DFT results

DFT (r2SCAN) gives a zirconium mononitride(111) slab (No. 225) (15.9 Å thick slab with N- and Zr-terminated faces, cleaved between planes 1.32 Å apart, relaxed in a (1×1) surface cell) (remark: r2SCAN probably overstates the clean faces' magnetism) a work function (on the side cut with N outermost) of 6.10 eV and a work function (on the side cut with Zr outermost) of 4.26 eV.

DFT (r2SCAN) predicts that the (210) surface of TiC (Fm-3m) (15.5 Å slab, with a stepped cut in a cell of 4.33 × 9.68 Å) (remark: may depend on the slab's thickness) has a work function (the lower of its 2 distinct values) of 3.41 eV and a work function (the higher of its 2 distinct values) of 3.46 eV.

r2SCAN+rVV10 on rescaled PBEsol geometries gives a platinum(401) slab (No. 225) (unreconstructed (100) vicinal) (remark: not checked against measurements) a work function of 5.59 eV. In the lab, Pt (fcc, Fm-3m) shows a work function of 5.32 eV.

DFT (r2SCAN) gives a titanium disilicide(001) slab (No. 63) (C49 structure, axes a < c < b, 17.8 Å slab, relaxed in the 1×1 cell, cut between atomic planes 1.78 Å apart, with Ti and Si outermost on both sides) a work function of 4.48 eV. When TiSi2 (Fddd) is measured, the work function is 3.95 eV.

DFT (PBEsol) gives the (40-43) surface of Co (P63/mmc) (unreconstructed, terrace ending in a close pair of planes, vicinal to (10-11), second lowest-energy edge termination in PBEsol, whose least coordinated atom is Co with 6 neighbours) (remark: not checked against measurements) a work function of 4.76 eV. In the lab, Co (hcp, P63/mmc) shows a work function of 5 eV.

DFT (r2SCAN) predicts that the (111) surface of Ir3Ta (Pm-3m) (L12 structure, 15.7 Å slab, relaxed in the 1×1 cell, cut between atomic planes 2.25 Å apart, with Ir and Ta outermost on both sides) has a work function of 5.35 eV.

DFT (r2SCAN) predicts that cleavage through a sheet of interstitial C in the (111) plane of iridium (No. 225) (C at the cleaved surface after relaxation, C areal density 3.91 nm⁻², i.e. 1 per 4 in-plane primitive cells, uncharged cell, interlayer spacing 2.22 Å at the cut) has a work function (of the face with C) of 5.79 eV.

RPBE on rescaled PBEsol geometries predicts that a nickel disilicide(597) slab (CaF2 type, unreconstructed, vicinal of (111), intact Si-Ni-Si terrace layer, 3rd lowest-energy edge (PBEsol, midpoint μ), min. CN = 4 at Ni, ΔN_Si = −1 per period vs. bulk + terraces) (remark: not checked against measurements) has a work function of 4.46 eV.

r2SCAN+rVV10 predicts that Al3Ni surface alloy on Al(111), confined to the top layer (remark: the clean slab's structure differs between functionals; the added element's arrangement is assumed) has a work function of 4.10 eV.

LDA on rescaled PBEsol geometries predicts that a titanium mononitride(153) slab (No. 225) (unreconstructed, vicinal to Ti-terminated (111), second-lowest-energy step-edge termination (PBEsol, midway chemical potentials), least-coordinated atom Ti with 2 neighbours, stoichiometric) (remark: not checked against measurements) has a work function of 3.55 eV. As measured, TiN (Fm-3m) has a work function of 4.5 eV.

DFT (r2SCAN) gives cleavage through a sheet of Cr on Rh sites in the (111) plane of metallic rhodium (No. 225) (Cr at the cleaved surface after relaxation, Cr areal density 4.0 nm⁻², i.e. 1 per 4 in-plane primitive cells, uncharged cell, interlayer spacing 2.19 Å at the cut) (remark: r2SCAN probably overstates the clean faces' magnetism) a work function (of the face with Cr) of 4.92 eV.

DFT (r2SCAN) predicts that cleavage through a sheet of Ta on Ru sites in the (0001) plane of ruthenium metal (No. 194) (Ta at the cleaved surface after relaxation, Ta areal density 7.9 nm⁻², i.e. 1 per 2 in-plane primitive cells, uncharged cell, interlayer spacing 2.13 Å at the cut) has a work function (of the face with Ta) of 5.04 eV.